First-principles data

With PBEsol + dilute-defect thermodynamics, we obtain for an Al vacancy defect (Vac_Al) in MoAl5 in R-3c (Wyckoff multiplicity 18, site symmetry .2) (remark: the same calculation in r2SCAN missed its lab check on diffusion in compounds) an Arrhenius formation energy at 300 °C at exact stoichiometry of 0.90 eV, an effective formation energy at 300 °C with 0.2 at.% excess Al of 1.05 eV and an effective formation energy at 300 °C with 0.2 at.% excess Mo of 0.53 eV.
With PBEsol + dilute-defect thermodynamics, we obtain for a Ti vacancy defect (Vac_Ti) in TiSi2 (titanium disilicide) in Fddd (a shortest, b intermediate, c longest) (remark: the same calculation in r2SCAN missed its lab check on diffusion in compounds) an Arrhenius formation energy at 300 °C at exact stoichiometry of 2.54 eV, an effective formation energy at 300 °C with 0.2 at.% excess Si of 0.65 eV and an effective formation energy at 300 °C with 0.2 at.% excess Ti of 4.22 eV.